Simulation summary

We ran r2SCAN+rVV10 on a rearranged form of bare monoclinic ZrO2(001), after adsorbing 8.4 HCl per nm² (1.07 nm² cell) (remark: a rebuilt layer, which a real surface needn't reach) and found that its average Bader charge, before surface modification, on surface O atoms that receive 1 added H is -1.27 e, its mean atoms-in-molecules (AIM) Bader charge after the modification for surface O having 1 added H in its coordination shell is -1.30 e, its ⟨d(O–Zr)⟩ of the intact back bonds before modification for surface O bonded to 1 of the added H atoms is 2.032 Å and its dbb(O–Zr), mean over intact back bonds, after modification, surface O bonded to 1 added H is 2.137 Å.